Simulation summary

When the (11-20) MgZnO2 surface (space group No. 187) (3.5 Å film) is calculated with HSE06@PBE, the E_vac − E_VBM is 6.2 eV.